Calculated properties

| Formula | Space group | Functional | Volume [Å³/atom] |
|---|---|---|---|
| VTa2C2 | Immm | PET-OMat-S (machine-learned potential) | 12 |